First-principles data

A Ga atom (bonded to 4 O at 1.82 to 1.89 Å) (the lower in coupling of 2 such) in amorphous phase of In-Ga-Zn-O with 1:4:1 cation stoichiometry (defect-free, quenched sample 6) was studied in r2SCAN (remark: such values missed their lab check; a learned potential made the glass), where its ⁷¹Ga quadrupolar coupling constant C_Q equals -21.5 MHz and its η (EFG) equals 0.62.